First-principles data

Within r2SCAN+U, Co3O5F in P2/m is found to have a theoretical energy gap Eg in the insulating spin channel of 1.39 eV.